{"formula": "Fe₂Bi₃ScO₉", "sg": "C2/m, #12", "xc": "DFT (r2SCAN)", "remark": "doubtful: it includes the strain energy of another functional's geometry", "formation enthalpy [eV atom⁻¹]": -1.6}
{"formula": "Ag2CdGeS2Se2", "sg": "Fmm2", "xc": "WC", "remark": "doubtful: it includes the strain energy of another functional's geometry", "formation enthalpy [eV atom⁻¹]": -0.3}
{"formula": "In₄CdLi₃La₄Mg₄", "sg": "P-43m, #215", "xc": "r²SCAN+SOC", "formation enthalpy [eV atom⁻¹]": -0.4}
{"formula": "ordered GaP₀.₂As₀.₈", "sg": "R-3m, #166", "xc": "hybrid DFT (HSE06)", "remark": "doubtful: it includes the strain energy of another functional's geometry", "formation enthalpy [eV atom⁻¹]": 0.0}